Calculated properties

r²SCAN+rVV10 gives Ba₂BeP₂ [Pmmn] a ΔH_f of -1.03 eV atom⁻¹. HSE predicts that rhombohedral BiFeO3 [R3c] has a ΔH_f of -1.42 eV atom⁻¹. r²SCAN predicts that MnBeGe [P6₃/mmc] has a ΔH_f of 0.00 eV atom⁻¹. GGA-PBE gives BPO₄ (boron phosphate) [Pc] a ΔH_f of -2.27 eV atom⁻¹. r²SCAN predicts that Ru₂MnSb [P4/mmm] has a ΔH_f of -0.14 eV atom⁻¹. r²SCAN+U predicts that CoCrVO7 [P-1] has a ΔH_f of -1.71 eV atom⁻¹. r²SCAN+U predicts that Li₂Ni₂TeO₆ [C2/m] has a ΔH_f of -1.59 eV atom⁻¹. r²SCAN predicts that fergusonite-type neodymium tantalate has a ΔH_f of -3.50 eV atom⁻¹. r²SCAN+rVV10 predicts that Zr₃N₃SF [R3̄m] has a ΔH_f of -2.31 eV atom⁻¹. r²SCAN predicts that KAuSe [P6₃/mmc] has a ΔH_f of -0.78 eV atom⁻¹. r²SCAN predicts that Rb₂LiLuSb₂ [P4̄m2] has a ΔH_f of -0.86 eV atom⁻¹. r²SCAN+U predicts that Rb₃NiF₆ [I4/m] has a ΔH_f of -2.62 eV atom⁻¹.